| compound | symmetry | system | theory | remark | result |
|---|---|---|---|---|---|
| hydroxylated MgO(111) substrate with 13.1 × 10¹⁴ bridging OH groups/cm² | - | Cl atom (bonded to Si; accepting 2 H bonds from O; Cl-Si 2.25 Å) of intact adsorbed SiH2Cl2, surface concentration Γ = 1.09 nm⁻² | r²SCAN ΔSCF on r²SCAN+rVV10 geometries | its lab check passed, but had no case like this; at best metastable, as a reacted form is lower; a bond of the surface opens | core-level Cl 2p3/2 binding energy (from the vacuum level of the adsorbate-free surface, calibrated to one measured line) 201.56 eV |
| m-phase HfO2(001) on an amorphous SiO2 layer | - | O atom (bonded to 1 Si at 1.57 Å and 1 Hf at 1.96 Å with an angle of 158°; 4.3 Å from the defect's centre; 0.8 Å into the amorphous SiO2 from the interface) at interstitial H (charge -1; 0.5 Å into the amorphous SiO2 from the interface) in a stack | r²SCAN ΔSCF on HSE06 geometries | atoms' shifts narrowly missed their lab check; one small model of the interface; includes this model's interface dipole | core-level O 1s binding-energy shift (relative to the mean line inside the monoclinic HfO2 without the defect) -0.31 eV |
| reaction Ir(Cp)* → Ir* + (Cp)* on Ir(100) | - | - | harmonic transition-state theory on r²SCAN+rVV10//rev-vdW-DF2 | the same calculation in rev-vdW-DF2 missed its lab check on barriers; DFT didn't follow the whole path | log10 of the forward rate constant in s⁻¹ (200 °C) -4.2; log10 of the forward rate constant in s⁻¹ (300 °C) -1.5; log10 of the forward rate constant in s⁻¹ (400 °C) 0.4; log10 of the backward rate constant in s⁻¹ (300 °C, per site at unit coverages) -2.4 |
| (0001)-oriented hexagonal La2O3 with a hydroxylated surface (OH coverage: 10.0 nm⁻²) | - | band of the O-H stretch of hydrogen-bonded OH bonded to Hf and two La (one mode per cell) at the reacting site before the step O-H* + O-HfCl3* → (O)2HfCl2* + HCl (earlier: HfCl4 binds at O-H and loses Cl as HCl), cell covering 1.2 square nanometres | PBEsol | such values missed their lab check in r2SCAN+rVV10; one of several forms of this termination | harmonic wavenumber 3056 cm-1 |
| gas-phase dissociative electron attachment e⁻ + BH(tBu)2 → BH(tBu) + tBu⁻ | - | - | B2GP-PLYP-D3(BJ)//ωB97X-D3(BJ) | not checked against measurements | thermochemical threshold energy at 0 K 4.03 eV |
| hydroxyl-covered (0001) face of alpha-Al2O3 bearing 15.3 bridged OH groups per square nanometre | - | C atom (in C4H13AlN; bonded to 2 H, N and C) of the adsorbed product of the step O-H* + AlH3(NEtMe2) → O-AlH2(NEtMe2)* + H2, surface concentration Γ = 0.73 nm⁻² | r²SCAN+rVV10 | the product may have lower forms | shortest bond length C-H 1.09 Å; longest bond length C-H 1.10 Å; bond length C-N 1.49 Å; bond length C-C 1.52 Å; height above the adsorbate-free surface's top heavy atom 3.0 Å |
| amorphous indium gallium zinc oxide with an atomic ratio of In:Ga:Zn = 3:1:2 | - | Zn atom (bonded to 4 O; 3.24 Å from the defect) at interstitial H (charge +1; as a hydroxyl; nearest metals Zn at 2.4 Å, In at 2.5 Å, Zn at 2.7 Å, In at 2.8 Å and Ga at 2.8 Å) | LAK on r²SCAN geometries | such values missed their lab check; a learned potential made the glass | quadrupole coupling C_Q of ⁶⁷Zn -25.0 MHz |
| Mn diffusion along the coincidence interface of Cu(111) with Al-terminated wurtzite AlN(0001) | - | near-coincidence 13:9 cell, rotated through 13.9°, AlN layer under -2.2% and -2.2% in-plane strain | RPBE | the same calculation in r2SCAN missed its lab check; an idealized interface | energy of the substitutional Mn above the most stable state of Mn there 0.00 eV; energy of the pair of substitutional Mn and a vacancy on Cu sites above the most stable state of Mn there 0.96 eV |
| near-interface Si dangling bond backed by three C, SiO2 on 4H-SiC(11-20) | - | 0.8 Å into the 4H-SiC from interface 1, total charge 0, reaction: Si-H + HF → Si-F + H2 | HSE06 + transition-state theory with a kT/h prefactor | one path at one site in one model; an end point may not be fully relaxed; not checked against measurements | log10 of the zero-point-corrected forward rate per second (at 125 °C) -11.5; log10 of the zero-point-corrected forward rate per second (at 400 °C) -1.3; log10 of the zero-point-corrected reverse rate per second (at 125 °C) -4.4; log10 of the zero-point-corrected reverse rate per second (at 400 °C) 2.9 |
| gaseous Hf(NHMe)(NMe2)3 | - | name: tris(dimethylamido)(methylamido)hafnium | PBE0-D3(BJ)//ωB97X-D3(BJ) | not checked against measurements | vertical ionization energy 7.09 eV; adiabatic ionization energy 6.75 eV |
| BN | F-43m | (100) surface, 18.0 Å slab, with a stepped cut in a cell of 5.11 × 5.11 Å, for the N atom 0.50 Å below the outermost atom | r2SCAN | may depend on the slab's thickness | Bader charge -2.22 e; shortest N-B distance 1.416 Å |
| hydroxylated monoclinic HfO2(-111), with 2.3 terminal OH and 2.3 bridging OH per nm² | - | ordered monolayer of the aminosilane C14H16F17NSi (O-H* + R-SiMe2(NMe2) → O-SiMe2R* + HNMe2, R = 1H,1H,2H,2H-perfluorodecyl), 2.29 molecules per nm², 1 per cell | rev-vdW-DF2 | this kind of calculation missed its lab check; such tilts were far too large | tilt of the tails from the surface normal 52 degrees |